{"formula": "AgHg2GaSe4", "sg": "I-42m", "xc": "DFT-LDA", "C44 [GPa]": 24.48, "νH": 0.371, "isotropic aggregate VP [km/s]": 3.433, "transverse sound velocity vt of the polycrystalline aggregate [km/s]": 1.553, "elastic Debye temperature θD [K]": 176.2}
{"formula": "MoNi5", "sg": "P-62m", "xc": "PET-OMat-S (machine-learned potential)", "C44 [GPa]": 63.06, "νH": 0.334, "isotropic aggregate VP [km/s]": 5.861, "transverse sound velocity vt of the polycrystalline aggregate [km/s]": 2.924, "elastic Debye temperature θD [K]": 433.1}
{"formula": "KB2NbO6", "sg": "R-3", "xc": "SevenNet-l3i5 (machine-learned potential)", "C44 [GPa]": 11.96, "νH": 0.229}
{"formula": "Ga3Al2As4Sb", "sg": "R3m", "xc": "PET-OMAD-S (machine-learned potential)", "C44 [GPa]": 30.25, "νH": 0.261, "Vickers hardness (empirical model) [GPa]": 5.168, "isotropic aggregate VP [km/s]": 4.713, "transverse sound velocity vt of the polycrystalline aggregate [km/s]": 2.682, "elastic Debye temperature θD [K]": 308.2}
{"formula": "FePbF6", "sg": "R-3", "xc": "PET-OMat-S (machine-learned potential)", "C44 [GPa]": 22.64, "νH": 0.063, "isotropic aggregate VP [km/s]": 2.615, "transverse sound velocity vt of the polycrystalline aggregate [km/s]": 1.786, "elastic Debye temperature θD [K]": 226.5}
{"formula": "CdInAsTe", "sg": "R3m", "xc": "GGA-PBEsol", "C44 [GPa]": 16.13, "νH": 0.324, "isotropic aggregate VP [km/s]": 3.551, "transverse sound velocity vt of the polycrystalline aggregate [km/s]": 1.813, "elastic Debye temperature θD [K]": 192.3}
{"formula": "Cd4HgS4Se", "sg": "R3m", "xc": "GGA-PBEsol", "C44 [GPa]": 14.43, "νH": 0.371, "isotropic aggregate VP [km/s]": 3.810, "transverse sound velocity vt of the polycrystalline aggregate [km/s]": 1.723, "elastic Debye temperature θD [K]": 196.6}
{"formula": "BaHSI", "sg": "P63mc", "xc": "PET-OMAD-S (machine-learned potential)", "C44 [GPa]": 7.11, "νH": 0.319, "isotropic aggregate VP [km/s]": 2.698, "transverse sound velocity vt of the polycrystalline aggregate [km/s]": 1.392, "elastic Debye temperature θD [K]": 145.4}